Simulation summary

| Crystal | Symmetry | Method | Formation energy [eV per atom] | experiment |
|---|---|---|---|---|
| matlockite-type PbBrF | - | HSE | -1.72 | - |
| CsLaCu2S4 | Pc | r²SCAN | -1.14 | - |
| Rh2Ge3Se3 | R-3 | r2SCAN+rVV10 | -0.48 | - |
| GdZrF7 | P21 | r²SCAN | -4.18 | - |
| Co5H | I4/m | r²SCAN | 0.07 | - |
| Cr23C6-type Fe23B6 | Fm-3m | r²SCAN | -0.12 | - |
| Al2(CN2)3 | C2/m | r2SCAN+D4 | -0.54 | - |
| NaZnAs | P4/nmm | HSE | -0.51 | - |
| CuAuO2 | R-3m | r²SCAN | -0.47 | - |
| NaLi3(SO4)2 | P2 | HSE | -1.92 | - |
| CsRbCl2 | Pmma | r2SCAN+rVV10 | -2.30 | - |
| BeCr12GeO21 | R-3 | r2SCAN+U | -2.32 | - |
| Tl4SnTe3 | I4/mcm | GGA-PBE | -0.29 | - |
| CdZn3BeS5 | P1 | GGA-PBE | -0.82 | - |
| RbBr | P63/mmc | r2SCAN+rVV10 | -1.96 | RbBr (Fm-3m): formation enthalpy = -389 kJ/mol (298 K) |
| CsMnVO4 | F-43m | r²SCAN | -2.40 | - |